reaction Ru(cymene)(tmm)* → Ru(tmm)* + cymene* on Ru(0001) precovered with 1.9 tmm per nm², 1.59 nm² cell, cymene: p-cymene, tmm: trimethylenemethane
functional: harmonic transition-state theory on optB88-vdW//rev-vdW-DF2
remark: the same calculation in rev-vdW-DF2 missed its lab check on clean surfaces' barriers; DFT didn't follow the whole path; may be too fast, as any rise to the separated fragments isn't counted
log₁₀ of the forward rate constant k_f (s⁻¹) at 200 °C: -0.5
log₁₀ of the forward rate constant k_f (s⁻¹) at 300 °C: 1.9
log₁₀ of the forward rate constant k_f (s⁻¹) at 400 °C: 3.6
log10(reaction probability per collision from the gas) at 300 °C, site blocking by the layer ignored: -5.2

decomposition of Al(C2H5)3* to Al(C2H5)2* + C2H5* on PF3-covered Al/Ni-terminated NiAl(110) at 2.1 PF3/nm², surface cell area 0.94 nm²
functional: harmonic transition-state theory on optB88-vdW//rev-vdW-DF2
remark: the same calculation in rev-vdW-DF2 missed its lab check on clean surfaces' barriers; may be too fast, as any rise to the separated fragments isn't counted
log₁₀ of the forward rate constant k_f (s⁻¹) at 200 °C: 12.3
log₁₀ of the forward rate constant k_f (s⁻¹) at 300 °C: 12.4
log₁₀ of the forward rate constant k_f (s⁻¹) at 400 °C: 12.5
log10(reaction probability per collision from the gas) at 300 °C, site blocking by the layer ignored: 0.0

dissociation of adsorbed SiHCl3 into adsorbed SiCl3 and H on Cl-covered, Si-terminated tetragonal MoSi2(112) (8.1 Cl nm⁻²), surface cell area 1.24 nm²
functional: harmonic transition-state theory on RPBE//rev-vdW-DF2
remark: the surface itself rearranges; the layer has a lower arrangement that the search missed; the layer rearranges into a higher form than its reference, and a lower one may exist; may include a further rebuilding of the surface; may be too fast, as any rise to the separated fragments isn't counted; the reactant is unbound in this method, so this means little
log₁₀ of the forward rate constant k_f (s⁻¹) at 200 °C: -22.9
log₁₀ of the forward rate constant k_f (s⁻¹) at 300 °C: -16.8
log₁₀ of the forward rate constant k_f (s⁻¹) at 400 °C: -12.5

reaction NiCp2* + H* → Ni(Cp)* + CpH* on Ni/Si-terminated NiSi(010) (axes b < a < c)
functional: harmonic transition-state theory on rev-vdW-DF2
remark: this method missed its lab check on barriers; the path may rise further; a much lower path may exist; only an estimate, as no saddle converged
log10 of the forward rate constant in s⁻¹ at 200 °C, per site at unit coverages: -3.9
log10 of the forward rate constant in s⁻¹ at 300 °C, per site at unit coverages: -1.0
log10 of the forward rate constant in s⁻¹ at 400 °C, per site at unit coverages: 1.1
log10 of the backward rate constant in site⁻¹ s⁻¹ at 300 °C and unit coverages: -21.8

AlH(CH3)2* → Al(CH3)2* + H* over Al-terminated Al3Ta(110) in the presence of 3.6 N(CH3)2 per nm², surface cell area 1.4 nm²
functional: harmonic transition-state theory on r2SCAN+rVV10//rev-vdW-DF2
remark: the same calculation in rev-vdW-DF2 missed its lab check on clean surfaces' barriers
log₁₀ of the forward rate constant k_f (s⁻¹) at 200 °C: 8.4
log₁₀ of the forward rate constant k_f (s⁻¹) at 300 °C: 9.3
log₁₀ of the forward rate constant k_f (s⁻¹) at 400 °C: 9.9
log10(reaction probability per collision from the gas) at 300 °C, site blocking by the layer ignored: -0.1

reaction Si2H6* → 2 SiH3* on Ru/Si-terminated CsCl-type RuSi(110) precovered with 3.1 PF3 per nm², surface cell area 0.97 nm²
functional: harmonic transition-state theory on RPBE//rev-vdW-DF2
remark: an adsorbate has partly split; it may split as it lands; the barrier may be too low, as DFT didn't follow the whole path
log₁₀ of the forward rate constant k_f (s⁻¹) at 200 °C: 3.1
log₁₀ of the forward rate constant k_f (s⁻¹) at 300 °C: 4.8
log₁₀ of the forward rate constant k_f (s⁻¹) at 400 °C: 5.9

loss of one H atom from adsorbed (CH3)2NNH2 to the Mo(110) surface, leaving CH3N(CH2)NH2* and H*, at a PF3 precoverage of 3.6 per nm², surface cell area 1.12 nm²
functional: harmonic transition-state theory on RPBE//rev-vdW-DF2
remark: may be too fast, as any rise to the separated fragments isn't counted
log₁₀ of the forward rate constant k_f (s⁻¹) at 200 °C: 6.7
log₁₀ of the forward rate constant k_f (s⁻¹) at 300 °C: 7.8
log₁₀ of the forward rate constant k_f (s⁻¹) at 400 °C: 8.5

transfer of one iodine atom from ScI3* to the surface, leaving ScI2*, on Al3Sc(111) (Al/Sc-terminated, 8.6 preadsorbed CH3/nm²), surface cell area 1.16 nm²
functional: harmonic transition-state theory on r2SCAN+rVV10//rev-vdW-DF2
remark: the same calculation in rev-vdW-DF2 missed its lab check on clean surfaces' barriers; may be too fast, as any rise to the separated fragments isn't counted
log₁₀ of the forward rate constant k_f (s⁻¹) at 200 °C: -5.1
log₁₀ of the forward rate constant k_f (s⁻¹) at 300 °C: -2.1
log₁₀ of the forward rate constant k_f (s⁻¹) at 400 °C: 0.1
log10(reaction probability per collision from the gas) at 300 °C, site blocking by the layer ignored: -6.7

reaction Hf(N(CH3)2)CpN* → Hf(N(CH3)2)(Cp)* + N* on Hf/N-terminated HfN(100)
functional: harmonic transition-state theory on optB88-vdW//rev-vdW-DF2
remark: the same calculation in rev-vdW-DF2 missed its lab check on barriers
log₁₀ of the forward rate constant k_f (s⁻¹) at 200 °C: -14.6
log₁₀ of the forward rate constant k_f (s⁻¹) at 300 °C: -9.8
log₁₀ of the forward rate constant k_f (s⁻¹) at 400 °C: -6.4
log10 of the backward rate constant in site⁻¹ s⁻¹ at 300 °C and unit coverages: 9.2

surface reaction HCN_ads → CH_ads + N_ads on single-crystal Pt(111)
functional: harmonic transition-state theory on RPBE//rev-vdW-DF2
log₁₀ of the forward rate constant k_f (s⁻¹) at 200 °C: -4.4
log₁₀ of the forward rate constant k_f (s⁻¹) at 300 °C: -1.5
log₁₀ of the forward rate constant k_f (s⁻¹) at 400 °C: 0.6
log10 of the backward rate constant in site⁻¹ s⁻¹ at 300 °C and unit coverages: -3.5
log10 γ at 300 °C, γ = reaction probability per gas-surface collision: -14.3

reaction Ti(N(CH3)2)2Cl2* → Ti(N(CH3)2)2Cl* + Cl* on Si-terminated C49-TiSi2(021) (axes a < c < b)
functional: harmonic transition-state theory on rev-vdW-DF2
remark: this method missed its lab check on barriers; no saddle, as the path falls straight to the products
log₁₀ of the forward rate constant k_f (s⁻¹) at 200 °C: 10.8
log₁₀ of the forward rate constant k_f (s⁻¹) at 300 °C: 11.0
log₁₀ of the forward rate constant k_f (s⁻¹) at 400 °C: 11.2
log10 of the backward rate constant in site⁻¹ s⁻¹ at 300 °C and unit coverages: 7.7
log10 γ at 300 °C, γ = reaction probability per gas-surface collision: 0.0

surface reaction CH2CH_ads → CH2_ads + CH_ads over Ir(100)
functional: harmonic transition-state theory on rev-vdW-DF2
remark: this method missed its lab check on barriers
log₁₀ of the forward rate constant k_f (s⁻¹) at 200 °C: 3.6
log₁₀ of the forward rate constant k_f (s⁻¹) at 300 °C: 5.3
log₁₀ of the forward rate constant k_f (s⁻¹) at 400 °C: 6.5
log10 of the backward rate constant in site⁻¹ s⁻¹ at 300 °C and unit coverages: 1.5

IrF6* → IrF5* + F* on Si-terminated IrSi(011) (b < a < c) with 19.1 Ir nm⁻² preadsorbed, surface cell area 1.57 nm²
functional: harmonic transition-state theory on rev-vdW-DF2
remark: this method missed its lab check on clean surfaces' barriers; the surface itself rearranges; may be too fast, as any rise to the separated fragments isn't counted
log₁₀ of the forward rate constant k_f (s⁻¹) at 200 °C: 11.9
log₁₀ of the forward rate constant k_f (s⁻¹) at 300 °C: 12.1
log₁₀ of the forward rate constant k_f (s⁻¹) at 400 °C: 12.2
log10 γ at 300 °C, γ = reaction probability per gas-surface collision: 0.0

SiH3N(CH3)2(ads) → N(CH3)2(ads) + SiH3(ads) on Si-terminated WSi2(112) (tetragonal phase) precovered with 14.5×10¹⁴ F atoms/cm², surface cell area 1.24 nm²
functional: harmonic transition-state theory on r2SCAN+rVV10//rev-vdW-DF2
remark: the same calculation in rev-vdW-DF2 missed its lab check on clean surfaces' barriers; the surface itself rearranges; the layer rearranges into a higher form than its reference, and a lower one may exist; the layer has a lower arrangement that the search missed; the barrier may be too high, as the path starts above the reactants' lowest state; may include a further rebuilding of the surface; may be too fast, as any rise to the separated fragments isn't counted
log₁₀ of the forward rate constant k_f (s⁻¹) at 200 °C: -14.0
log₁₀ of the forward rate constant k_f (s⁻¹) at 300 °C: -9.1
log₁₀ of the forward rate constant k_f (s⁻¹) at 400 °C: -5.7

reaction Al(dmap)(CH3)2* → Al(dmap)(CH3)* + CH3* on Al-terminated Ni2Al3(10-11), dmap: 1-dimethylamino-2-propoxide
functional: harmonic transition-state theory on RPBE//rev-vdW-DF2
remark: the saddle has no imaginary mode on a rigid slab
log₁₀ of the forward rate constant k_f (s⁻¹) at 200 °C: 6.7
log₁₀ of the forward rate constant k_f (s⁻¹) at 300 °C: 7.6
log₁₀ of the forward rate constant k_f (s⁻¹) at 400 °C: 8.2
log10 of the backward rate constant in site⁻¹ s⁻¹ at 300 °C and unit coverages: -0.1
log10 γ at 300 °C, γ = reaction probability per gas-surface collision: -9.0

reaction Cu(dmap)* → Cu* + dmap* on Al/Cu-terminated η2-CuAl(001) (axes b < c < a), dmap: 1-dimethylamino-2-propoxide
functional: harmonic transition-state theory on RPBE//rev-vdW-DF2
remark: the surface itself rearranges; DFT didn't follow the whole path
log₁₀ of the forward rate constant k_f (s⁻¹) at 200 °C: 5.8
log₁₀ of the forward rate constant k_f (s⁻¹) at 300 °C: 7.0
log₁₀ of the forward rate constant k_f (s⁻¹) at 400 °C: 7.8
log10 of the backward rate constant in site⁻¹ s⁻¹ at 300 °C and unit coverages: 9.5